formula; case; functional; remark; result
α-cristobalite SiO2(101) surface with 4.9 single silanol groups per nm²; "C atom (in C3H9OSi; bonded to 3 H and O) of the adsorbed product of the step O-SiMe3* + H2O2 → O-SiMe2(OMe)* + H2O (earlier: SiMe3(NMe2) binds at O-H and loses NMe2 as HNMe2), surface concentration Γ = 0.61 nm⁻²"; r2SCAN on r2SCAN+rVV10 geometries; the product may have lower forms; "net Bader charge of the carbon atom in the ground state 0.47 e; atoms-in-molecules (AIM) charge on C with the core vacancy present and its charge counted -0.59 e; ΔN_Bader of the adsorbate (core-hole state minus ground state, overestimates charge transfer) 0.07"
bare Mo(110); "reaction Mo(CO)6 → Mo(CO)5* + CO* at a full inhibitor layer of hexanethiol (bound by HexSH → C6H13* + S* + ½ H2; 2.6 per nm²), 1.54 nm² cell"; rev-vdW-DF2//r2SCAN+rVV10; "not checked against measurements; other bonds change too; the inhibitors move aside, over an unknown barrier; the top may be a constrained point on the way into the layer"; "transition-state energy relative to the separated reactants 0.27 eV; ΔE‡ shift of the TS level by the inhibitor (inhibited − uninhibited, best site on each) 4.90 eV"